Computed values

anatase TiO$_{2}$ (I41/amd) with W/(W+Ti) = 3.12% (9.1×10²⁰ cm⁻³) (neutral dopants on a regular lattice, r2SCAN cell of the dopant-free crystal, SOC off) was studied in TASK on r²SCAN geometries (remark: the same calculation in HSE06 missed its lab check), where its computed host band gap change from the same number of free electrons alone (jellium countercharge, no dopant atoms) equals 0.100 eV, its optical mass m$_{opt}$ with the donors replaced by host atoms and jellium at the same free-electron count equals 1.13 m_0 and its unscreened plasma energy E$_{p}$ of the undoped host with an equal conduction-electron density on a uniform positive background equals 1.50 eV. Within PBEsol on HSE06 geometries, the (C$_{Al}$–Ca$_{Al}$) defect complex in α-aluminum(III) oxide (R-3c) (charge -1, spin 1/2, about C1 symmetry, nucleus: O with 3 Al at 1.78 to 1.85 Å, 2.48 Å from the atom with the most spin) is found to have a ¹⁷O isotropic hyperfine coupling constant of -15.2 MHz, a ¹⁷O dipolar hyperfine coupling T (A∥ = a$_{iso}$ + 2T) of -5.28 MHz, a ¹⁷O quadrupolar coupling constant C$_{Q}$ of 3.50 MHz and a net spin within the atom's Voronoi cell of 0.034 electrons. Within PBEsol ΔSCF on HSE06 geometries, an As atom (bonded to 1 Ga at 2.48 Å, 1 As at 2.48 Å and 1 In at 2.63 Å; 1.4 Å from the defect's centre; 1.0 Å into the In0.5Ga0.5As from the interface) at an As dangling bond (backed by one As, one Ga and one In) with added F (charge -2; at the interface) in a stack of As-terminated In$_{0.5}$Ga$_{0.5}$As(001)/Al$_{2}$O$_{3}$ heterostructure (remark: atoms' shifts narrowly missed their lab check; one small model of the interface; the alloy is an ordered stand-in; the passivant doesn't stay bonded at the defect; the defect has rebonded away from its first site) is found to have an As 3d core-level shift relative to the same atom in the defect-free structure of -1.23 eV, an As 3d chemical shift due to initial-state effects, relative to the same atom in the defect-free system of -1.01 eV and an As 3d chemical shift due to final-state effects, relative to the same atom in the defect-free system of -0.22 eV. Within HISS, the (S$_{As}$–H$_{i}$) defect complex in zinc-blende gallium monoarsenide (M$_{tot}$ = 0 μ_B at q = +2, M$_{tot}$ = 1 μ_B at q = +1, metastable state at q = +1) (remark: one charge is never the lowest (negative U); the pair isn't bound at some charges; from an extrapolated curve; such barriers missed their lab check, and real ones can be far lower) is found to have an E$_{b}$,n (classical, CC diagram, q = +2 before capture) of 0.06 eV. The (Nb$_{Hf}$–Si$_{Hf}$) defect complex in monoclinic hafnium(IV) oxide (P2$_{1}$/c) (charge 0, spin 1/2, about C1 symmetry, nucleus: Nb with 7 O at 2.01 to 2.27 Å, part of the defect and with the most spin) was studied in DD-PBE0 on HSE06 geometries (remark: transition-metal guests' couplings missed their lab check; much of the isotropic part may be the PAW potential's error; the PAW potential put a test molecule's isotropic part far off; the orbital term is left out, and may be large), where its A$_{iso}$(⁹³Nb) equals -246 MHz. An O atom (bonded to 3 Ga; 3.32 Å from the defect) at an O vacancy holding one H (charge -1; as H on metal; the missing O was bonded to 3 Ga; nearest metals Ga at 1.5 Å, Ga at 2.0 Å, Zn at 2.7 Å, Ga at 2.8 Å and Zn at 3.4 Å) in amorphous Ga-Zn mixed oxide with a molar Ga-to-Zn ratio of 2:1 was studied in LAK on r²SCAN geometries (remark: such values missed their lab check; a learned potential made the glass; metals trap two of the electrons), where its C_Q(¹⁷O) equals 3.41 MHz. Within r²SCAN on HSE06 geometries, the point defect Cu$_{Ge}$ in diamond-cubic germanium (Fd-3m) (at the measured lattice, charge -2, spin 1/2, about Cs symmetry, nucleus: Ge with 1 Cu at 2.30 Å and 3 Ge at 2.43 to 2.47 Å, 3.73 Å from the atom with the most spin, mean of 2 alike) (remark: probably depends on the cell's size; sensitive to the k-mesh) is found to have a net spin within the atom's Voronoi cell of 0.040 electrons. Within transition-state theory on r²SCAN+rVV10 with PBEsol's prefactor, a single Cu adatom at a B step (with a triangular microfacet) of Ti(0001) (remark: this method missed its lab check on barriers) is found to have a hopping rate per path along the step edge, at its foot, at 25 °C of 7.2e+06 s⁻¹, a hopping rate per path along the step edge, at its foot, at 100 °C of 8.7e+07 s⁻¹, a hopping rate per path along the step edge, at its foot, at 250 °C of 1.5e+09 s⁻¹ and a hopping rate per path along the step edge, at its foot, at 400 °C of 7.2e+09 s⁻¹. Within G0W0@ωB97X-D3(BJ)//ωB97X-D3(BJ), gaseous ReO2 (name: rhenium dioxide) (remark: not checked against measurements) is found to have an ionisation energy of occupied level 7, counted from the highest, degenerate levels grouped of 14.1 eV, an ionisation energy of occupied level 8, counted from the highest, degenerate levels grouped of 14.4 eV, an ionisation energy of occupied level 9, counted from the highest, degenerate levels grouped of 14.7 eV, an ionisation energy of occupied level 10, counted from the highest, degenerate levels grouped of 14.9 eV, an ionisation energy of occupied level 11, counted from the highest, degenerate levels grouped of 15.4 eV and an ionisation energy of occupied level 12, counted from the highest, degenerate levels grouped of 28.4 eV. Within r²SCAN+rVV10//rev-vdW-DF2, Co(CO)$_{3}$(NO) adsorbed on Cl-precovered (8.1 nm⁻²) Si-terminated CoSi$_{2}$(111) (surface cell area 1.12 nm²) (remark: the same calculation in rev-vdW-DF2 missed its lab check on clean surfaces; the surface itself rearranges) is found to have a surface binding energy of the adsorbate, E$_{b}$ (negative if bound) of -0.35 eV and a coverage-induced change in adsorption energy from the clean surface (positive if weaker) of 0.11 eV. An O atom (in CHO2; bonded to C, and to Y of the surface) of reacted HCOOH (split into CHO2 (on Y) and H (on O)) on surface-fluorinated bixbyite Y$_{2}$O$_{3}$(111) (3.1 F_br/nm²) (θ = 0.52 nm⁻²) was studied in r²SCAN ΔSCF on r²SCAN+rVV10 geometries (remark: not checked against measurements; other products may be lower), where its chemical shift ΔE$_{b}$ of the oxygen 1s binding energy relative to oxygen bonded to carbon in HCOOH vapour equals -1.84 eV, its ΔBE_initial(O 1s) vs. O bonded to C in HCOOH(g) equals -0.08 eV and its final-state relaxation contribution to the O 1s chemical shift from oxygen bonded to carbon in the free HCOOH molecule equals -1.76 eV. Within HSE06 on r²SCAN geometries, an In atom (bonded to 6 O; 3.82 Å from the defect) at an O vacancy (charge +2; the missing O was bonded to 2 Ga and 1 Zn; nearest metals Zn at 2.1 Å, Ga at 2.4 Å, Zn at 2.9 Å, Ga at 2.9 Å and In at 3.1 Å) in glassy InGaZnO$_{4}$ (remark: such values missed their lab check, which had only other elements; a learned potential made the glass) is found to have a C_Q(¹¹⁵In) of -161 MHz. Within RPBE//r²SCAN+rVV10, the etch step (*O)3SiF + HCl(g) + NH3(g) → (*O)2SiClF + *OH + NH3(g) (HCl breaking the Si-O back bond, with NH3 as the proton's relay) on α-cristobalite SiO$_{2}$(101) at a single-silanol coverage of 4.9 groups/nm² (1.63 nm² surface cell) (remark: r2SCAN+rVV10 missed its lab check on barriers; a better way to the gas may need less; a higher saddle may lie on the way; a proton is already shared or passed in the adsorbed state; the saddle covers only a later part of the step) is found to have an effective activation energy E$_{a}$,eff (largest rise from any state to any subsequent state, desorption included) of 2.21 eV. the reaction Ru(Me-amd)2(CO)2* → Ru(CH3NC(CH3)NCH2)(Me-amd)(CO)2* + H* on Ru(0001) precovered with 10.1 H per nm² (1.59 nm² cell, Me-amd: N,N'-dimethylacetamidinate) was studied in rev-vdW-DF2 (remark: this method missed its lab check on clean surfaces' barriers; a stray imaginary mode, so a lower structure may lie near; the search may have missed a lower arrangement of the layer), where its E$_{TS}$ − E$_{IS}$, with the adsorbed reactant as initial state equals 0.61 eV and its transition-state energy referenced to the vapor-phase reactant equals -3.03 eV. Within DFT-r2SCAN, a recoil event initiated on the aluminum sublattice of aluminium nitride (AlN) (P6$_{3}$mc) (wurtzite phase, 106 eV PKA bonded to 4 N, 192 atoms, T = 0 K, launched ~3° off [0001] and 3° off the vector to a bonded neighbor, aimed to miss the N atom 1.9 Å ahead by 0.1 Å, one MD run) (remark: not checked against measurements) is found to have a trajectory's peak potential energy above that of the defect-free crystal of 74.61 eV. A free-standing 0.49 nm diameter [2-1-10] nanowire of Pt2Al3 (P-3m1) (5 atoms per repeat, as Al3Pt2) was studied in RPBE on rescaled r²SCAN geometries (remark: this method missed its lab check on elements' work functions; partly reconstructed from the ideal cut), where its Φ equals 3.97 eV. An O atom (of a hydroxyl; neighbours Ga at 2.16 Å (which has 5 O), In at 2.20 Å (6 O), In at 2.20 Å (6 O); H at 0.969 Å; 0.97 Å from the defect) at an O vacancy holding two H (charge +2; as one H on metal and a hydroxyl; the missing O was bonded to 4 In; nearest metals In at 2.1 Å, In at 2.5 Å, In at 2.6 Å, In at 3.1 Å and In at 3.7 Å) in amorphous mixed oxide of indium, gallium and zinc in the atomic proportions 3:1:1 was studied in DFT-r2SCAN (remark: not checked against measurements; a learned potential made the glass; without the cell's charged background, about 0.2 eV higher per unit of positive charge; with the core hole its sign may differ), where its initial-state contribution to the O 1s binding energy shift from the average over O atoms in the defect-free film equals 1.09 eV and its defect-induced initial-state shift in the O 1s binding energy of the same atom equals 1.02 eV. Within ωB97M-V/C-PCM//B3LYP-D4, the aqueous oxidation of the Si-H bond of SiH2(CH3)-H (a cluster model of hydrogen-rich SiC or SiCO) by peracetic acid (stepwise oxidation mechanism, 3 additional explicit waters, etchant concentration 1 mol/L) (remark: this method missed its lab check) is found to have a ΔG of the reactant complex vs. separated reactants (25 °C) of 29.8 kJ mol⁻¹, a ΔG$_{TS1}$ relative to the sum of the isolated reactants (Si–O bond making, T = 25 °C) of 146.5 kJ mol⁻¹, a Gibbs free energy of the intermediate (adduct) relative to the separated reactants at 25 °C of 131.6 kJ mol⁻¹, a G(TS2) − G(separated reactants) for H–O bond making, Si–H and O–O bond breaking and H transfer at 25 °C of 155.4 kJ mol⁻¹ and a ΔG of the product complex vs. separated reactants (25 °C) of -403.8 kJ mol⁻¹. Within rev-vdW-DF2, the band of the bend of SiH bonded to Ge and two Si (2 modes per cell) at the reacting site before the step SiH2Cl* → SiH* + HCl(g) (at two bonded surface atoms (Ge-SiH2Cl and Ge-H)) on Si(110) with adsorbed H covering the rest of the surface (cell area 1.3 nm²) (remark: not checked against measurements) is found to have an integrated IR absorption intensity per cell, polarised along the surface normal of 1.3 km/mol. the transition state for the gas-phase protolysis reaction Ga(C$_{2}$H$_{5}$)$_{3}$ + PH$_{3}$ → Ga(C$_{2}$H$_{5}$)$_{2}$(PH$_{2}$) + C$_{2}$H$_{6}$ (singlet pathway) was studied in ωB97X-D3(BJ), where its r_Ga–C (breaking bond) equals 2.17 Å, its order of the breaking gallium-carbon bond from Mayer analysis equals 0.60, its r_H–P (breaking bond) equals 1.76 Å, its order of the breaking hydrogen-phosphorus bond from Mayer analysis equals 0.45, its bond-forming Ga···P distance equals 2.54 Å and its Ga–P Mayer bond order (forming bond) equals 0.48. Within DFT-r2SCAN, the (Zn$_{Ga}$–V$_{N}$) defect complex in hexagonal gallium mononitride (ground-state structure at each charge state q) (remark: its two charges lie on unlike sites or axes; not checked against measurements) is found to have a transition level (2+/0) above E$_{v}$ of 0.34 eV, a pressure coefficient of the (+2/0) transition level relative to the valence band maximum of -39 meV/GPa and a d[E$_{C}$ − ε(+2/0)]/dP of 74 meV/GPa. Within DFT-HSE06, the point defect As$_{O}$ in monoclinic zirconium(IV) oxide (O site in a shell of 3 Zr, mean radius 2.09 Å, charge states 0 and -1 with net moments of 1 μB and 0 μB respectively) (remark: it has rearranged away from the named sites; one charge is never the lowest (negative U); the host also self-traps holes; from an extrapolated curve; such barriers missed their lab check, and real ones can be far lower) is found to have a height of the crossing point above the initial-state minimum in the configuration coordinate diagram, hole capture at q = -1 of 2.04 eV. The band of the scissor of NH2 bonded to Hf and Si (one mode per cell) at the reacting site before the step N-Hf(NH2)(NMe2)2* + NH3 → N-Hf(NH2)2(NMe2)* + HNMe2 (earlier: Hf(NMe2)4 binds at N-H and loses NMe2 as HNMe2, then NH3 replaces the grafted group's NMe2 with NH2, releasing HNMe2) on (0001) surface of β-Si$_{3}$N$_{4}$ bearing 6.0 NH$_{2}$ and 6.0 NH per square nanometer (cell area 1.5 nm²) was studied in DFT-PBEsol (remark: not checked against measurements), where its integrated IR absorption intensity per cell, polarised along the surface normal equals 4.2 km/mol. Within optB88-vdW//rev-vdW-DF2, the reaction HCl* → Cl* + H* on Al-terminated RuAl(100) precovered with 5.6 Cl per nm² (surface cell area 1.07 nm²) (remark: the same calculation in rev-vdW-DF2 missed its lab check on clean surfaces' barriers; the search may have missed a lower arrangement of the layer) is found to have a reverse reaction barrier with respect to separately adsorbed products of 1.45 eV.